DFT results

InPu2Cl6 (space group P-31m) by r2SCAN+rVV10 -> hole mass (in the ab plane) 33 m_e
orthorhombic Sr11InSb9 (space group Iba2) by r2SCAN+rVV10 -> hole mass (along a) 0.26 m_e, hole mass (along c) 0.44 m_e, hole mass (along b) 0.97 m_e
RuBrCl3 (space group C2/m) by r2SCAN+rVV10 -> hole mass (along b) 0.75 m_e, hole mass (at 3° from c) 8.1 m_e, hole mass (at 3° from the normal to the bc plane) 19 m_e
zinc silicate-III by r²SCAN -> hole mass (along a) 1.2 m_e, hole mass (along b) 2.3 m_e, hole mass (along c) 5.3 m_e
trigonal RbV2AsO8 (space group P-3) by r²SCAN -> hole mass (in the ab plane) 8.7 m_e, hole mass (along c) 4.3 m_e
SiS2 (space group P21/c) by r2SCAN+rVV10 -> hole mass (along b) 1.4 m_e, hole mass (along a) 2.7 m_e, hole mass (normal to the ab plane) 30 m_e
trigonal Mg3O(OH)4 (space group P-3m1) by r2SCAN+rVV10 -> hole mass (in the ab plane) 2.1 m_e
monoclinic Ac2AlVO6 (space group C2/m) by r2SCAN+U -> hole mass (at 2° from the normal to the bc plane) 9.3 m_e, hole mass (at 2° from c) 13 m_e, hole mass (along b) 14 m_e
Mg(O2)F2 (space group C2/m) by r2SCAN+rVV10 -> hole mass (along a) 3.4 m_e, hole mass (along b) 10 m_e
Cs2PdPoO6 (space group P-3m1) by r²SCAN -> hole mass (in the ab plane) 8.7 m_e, hole mass (along c) 3.0 m_e
monoclinic In2UI4Cl2 (space group C2/m) by r2SCAN+rVV10 -> hole mass (at 2° from c) 4.5 m_e, hole mass (along b) 7.9 m_e, hole mass (at 2° from the normal to the bc plane) 38 m_e
triclinic C20H8F10O4 (space group P-1) by r2SCAN+rVV10 -> hole mass (at 10° from [110]) 1.4 m_e, hole mass (at 3° from [1−10]) 8.6 m_e
triclinic ZnNiP2O7 (space group P-1) by r2SCAN+U -> hole mass (at 25° from [1−11]) 2.7 m_e, hole mass (at 3° from [11−1]) 9.0 m_e
MgCdS2 (space group P-4m2) by r²SCAN -> hole mass (in the ab plane) 0.98 m_e, hole mass (along c) 3.7 m_e
monoclinic C13H20N2O5 (space group C2/c) by r2SCAN+rVV10 -> hole mass (at 2° from [101]) 18 m_e
rhombohedral Gd2(C3H2O6)3·6H2O (space group R32) by r2SCAN+rVV10 -> hole mass (in the ab plane) 4.8 m_e, hole mass (along c) 2.2 m_e
Zn3In2S6 (space group P3m1) by r2SCAN+rVV10 -> hole mass (in the ab plane) 0.61 m_e
NbTeI3 (space group P2/c) by r2SCAN+rVV10 -> hole mass (at 22° from a) 0.77 m_e, hole mass (along [101]) 1.5 m_e, hole mass (along b) 4.7 m_e
orthorhombic Na5PS4F2 (space group Amm2) by r²SCAN -> hole mass (along b) 0.82 m_e, hole mass (along c) 5.0 m_e, hole mass (along a) 8.7 m_e
monoclinic NaFeNbS3 (space group P21/m) by r²SCAN -> hole mass (along b) 0.49 m_e, hole mass (at 4° from [101]) 7.2 m_e, hole mass (at 16° from [10−1]) 33 m_e
Cs2MgSn (space group Cmcm) by r²SCAN -> hole mass (along a) 1.5 m_e, hole mass (along c) 2.8 m_e, hole mass (along b) 3.3 m_e
monoclinic Cs2K4Cu2O5 (space group C2/m) by r²SCAN -> hole mass (along b) 10 m_e, hole mass (at 17° from the normal to the bc plane) 11 m_e, hole mass (at 17° from c) 26 m_e
monoclinic RbMnPdCl6 (space group Cm) by r2SCAN+U+rVV10 -> hole mass (along b) 0.30 m_e, hole mass (at 2° from the normal to the ab plane) 14 m_e, hole mass (at 2° from a) 32 m_e
rhombohedral CdRuF6 (space group R-3) by r²SCAN -> hole mass (in the ab plane) 8.1 m_e, hole mass (along c) 14 m_e